DFT results

crystal  symmetry  case  theory  result
Al6N2P2SbAs  P1  -  r2SCAN  lowest optical phonon frequency at Γ (imaginary shown as negative) 91.72 cm-1
Hf3Pt2  P-3m1  -  AM05  lowest optical phonon frequency at Γ (imaginary shown as negative) 61.92 cm-1
Li4RaSb2  R-3m, No. 166  (0001)-plane biaxial strain: +1%, cell clamped out of plane  HSE06  lowest optical phonon frequency at Γ (imaginary shown as negative) 58.98 cm-1
Nb11Cu  Immm, No. 71  -  r2SCAN  lowest optical phonon frequency at Γ (imaginary shown as negative) 101.5 cm-1
TaW2N3  R32, No. 155  -  PBEsol  lowest optical phonon frequency at Γ (imaginary shown as negative) 144.5 cm-1; phonon-limited basal-plane resistivity at 300 K 24.04 μΩ·cm; phonon-induced electrical resistivity in the c direction at 300 K 20.73 μΩ·cm; electron-phonon interaction constant lambda 1.024; 300 K electron mean free path 3.166 nm
AgGeSeS2  C2/m, No. 12  -1.5% (001) biaxial strain  r²SCAN+D3(BJ)  lowest optical phonon frequency at Γ (imaginary shown as negative) 33.57 cm-1
Ru  -  -  PBEsol  lowest optical phonon frequency at Γ (imaginary shown as negative) 200.0 cm-1
Sc4S4TeSe  Imm2, No. 44  -  MACE-MPA-0+D3(BJ) (machine-learned potential)  lowest optical phonon frequency at Γ (imaginary shown as negative) -52.65 cm-1
KTaO3  Pm-3m, No. 221  +1% strain applied along the [110] axis  PBEsol  lowest optical phonon frequency at Γ (imaginary shown as negative) 48.88 cm-1
BaLaRu2Ge2  P4mm, No. 99  -  PET-OMAD-S (machine-learned potential)  lowest optical phonon frequency at Γ (imaginary shown as negative) 81.53 cm-1
CdFe2SiP  I4mm, No. 107  -  MACE-MPA-0 (machine-learned potential)  lowest optical phonon frequency at Γ (imaginary shown as negative) 101.1 cm-1
LiZn2InO4  I-42m, No. 121  -  r2SCAN  lowest optical phonon frequency at Γ (imaginary shown as negative) 124.0 cm-1; average ε_∞ 4.097; directionally averaged long-wavelength refractive index 2.024
NbAl2  P6/mmm, No. 191  -  PBEsol  lowest optical phonon frequency at Γ (imaginary shown as negative) 106.4 cm-1
ScHfZnGa  P4mm  -  PET-OMat-S (machine-learned potential)  lowest optical phonon frequency at Γ (imaginary shown as negative) 115.3 cm-1
CdIn2Se4  I4/m  -  r2SCAN  lowest optical phonon frequency at Γ (imaginary shown as negative) 56.16 cm-1
Cs2AuBr  R-3m  -  vdW-DF2  lowest optical phonon frequency at Γ (imaginary shown as negative) 45.91 cm-1